Computed values

With HISS + one-dimensional multiphonon theory with HSE06 coupling, we obtain for Tc on Ti's site in rutile TiO2 in P42/mnm (net spin 3 μB at charge 0 and 2 μB at charge -1) (remark: a lower electronic state was found; depends on the cell's size; such values missed their lab check badly, and real capture can be far faster) a σn (direct multiphonon, 300 K, q = 0) of 6.1e-15 cm².